DFT results

[LDA] orthorhombic magnesium cadmium zinc telluride MgCd2Zn2Te5 (No. 44), +1% biaxial strain parallel to (001): harmonic mean of the directional hole effective masses = 0.207 m0